DFT results

borophosphosilicate glass with three B and two P to 14 Si (modelled as Si28B6P4O75), reaction P=O + HF → P(F)-OH of one molecule with one P=O bond, lowest found in a search over such bonds
functional: rev-vdW-DF2 on r2SCAN+rVV10 geometries
remark: barely checked against measurements; the glass is a bond-switching model; probably about 0.2 eV too low, to judge by coupled cluster on molecules
barrier height ΔE‡ relative to the infinitely separated molecule and glass: 0.14 eV

amorphous Si$_{3}$N$_{4}$, surface groups: 4.3 NH$_{2}$/nm² + 4.3 NH/nm², reaction [C5H9O2]* + HfCp(NMe2)3 → NMe2* + [C5H9O2]Hf(C5H5)(NMe2)2 (HfCp(NMe2)3 = (cyclopentadienyl)tris(dimethylamido)hafnium) at a full inhibitor layer of pivalic acid (bound by tBuCOOH + NH2* → C5H9O2* + NH3; 3.4 per nm²), less one molecule per cell,, supercell area of 1.16 nm²
functional: optB88-vdW//r2SCAN+rVV10
remark: not checked against measurements; from a constrained structure, not a true saddle; its edge-sharing tetrahedra may be unusually reactive; one patch of a glass that a learned potential made; the slab has a lower form
transition-state level, with the zero of energy at the separated reactants: 3.43 eV
activation energy from the adsorbed state: 4.58 eV

amorphous SiO$_{2}$ surface bearing 4.1 OH groups per nm², reaction [C4H12NSi]* + Mo(C6H6)2 → [C4H12NSi]Mo(C6H6)* + C6H6 at a full inhibitor layer of bis(dimethylamino)dimethylsilane (bound by SiMe2(NMe2)2 + H* → SiC4H12N* + C2H7N; 2.1 per nm²), supercell area of 1.45 nm²
functional: r2SCAN+rVV10
remark: not checked against measurements; a structure isn't fully relaxed; from a constrained structure, not a true saddle; one patch of a glass that a learned potential made; the slab has a lower form
transition-state level, with the zero of energy at the separated reactants: 1.10 eV

amorphous TiO2 with 4.1 OH per nm², reaction O-[C5H13O2Si]* + HfCl4 → O-HfCl3* + [C5H13O2Si]Cl* at a full inhibitor layer of trimethoxy(propyl)silane (bound by Si(nPr)(OMe)3 + H* → SiC5H13O2* + CH4O; 2.0 per nm²), less one molecule per cell,, 1.46 nm² cell
functional: optB88-vdW//r2SCAN+rVV10
remark: not checked against measurements; one patch of a glass that a learned potential made
transition-state level, with the zero of energy at the separated reactants: -0.43 eV
activation energy from the adsorbed state: 1.36 eV

clean ruthenium (0001) surface, reaction Ru(chd)(CO)3 → Ru(chd)(CO)2* + CO* (Ru(chd)(CO)3 = tricarbonyl(1,3-cyclohexadiene)ruthenium) at a full inhibitor layer of acetylacetone (enol) (bound by Hacac → C5H7O2* + ½ H2; 2.5 per nm²), supercell area of 1.57 nm²
functional: r2SCAN+rVV10
remark: not checked against measurements; the inhibitors move aside, over an unknown barrier; the top may be a constrained point on the way into the layer
transition-state level, with the zero of energy at the separated reactants: 0.61 eV
shift of the transition-state energy by the inhibitor, inhibited less uninhibited surface, each at its best site: 4.67 eV

SrTiO$_{3}$ glass, reaction Ti-O + H2O → Ti-OH + H-O of one molecule with one Ti-O bond, lowest among the bonds of this kind examined
functional: PBE0-D3(BJ) on r2SCAN+rVV10 geometries
remark: barely checked against measurements; a learned potential made the glass; probably about 0.2 eV too low, to judge by coupled cluster on molecules; the search is unsure in glasses with a metal; the molecule may have easier ways to react; the attacked bond doesn't fully break; a higher saddle may lie on the way
barrier height ΔE‡ relative to the infinitely separated molecule and glass: -0.64 eV

Cu$_{2}$O(100) with 5.6 bridging OH per 100 Å² (model for the native oxide on copper), reaction [C6H6N]* + HfCl4 → Cl* + [C6H6N]HfCl3 at a full inhibitor layer of aniline (bound by aniline + OH* → C6H6N* + H2O; 4.2 per nm²), less one molecule per cell,, supercell area of 1.43 nm²
functional: r2SCAN+rVV10
remark: not checked against measurements; a surface atom is drawn up, over an unknown barrier; from a constrained structure, not a true saddle; the products lie above the transition state
transition-state level, with the zero of energy at the separated reactants: -0.38 eV

clean (100) surface of TiN, reaction WF6 → WF5* + F* at a full inhibitor layer of bis(dimethylamino)dimethylsilane (bound by SiMe2(NMe2)2 → SiC4H12N* + C2H6N*; 1.1 per nm²), less one molecule per cell,, supercell area of 1.78 nm²
functional: rev-vdW-DF2//r2SCAN+rVV10
remark: not checked against measurements; its electronic state is in doubt
transition-state level, with the zero of energy at the separated reactants: -2.64 eV
activation energy from the adsorbed state: 0.60 eV
shift of the transition-state energy by the inhibitor, inhibited less uninhibited surface, each at its best site: -0.29 eV
ΔE$_{rxn}$ (separated reactants → adsorbed products): -4.15 eV